Calculated properties

Task: estimate the r2SCAN with semicore states result for an O atom (bonded to 1 In, 1 Ga and 2 Zn at 1.89 to 2.16 Å) in amorphous InGaZnO4 cooled from the melt at 3 K/ps (quenched, defect-free, sample ID 4) (remark: such values missed their lab check; a learned potential made the glass).
Answer: ¹⁷O NMR quadrupolar coupling parameter C_Q -2.62 MHz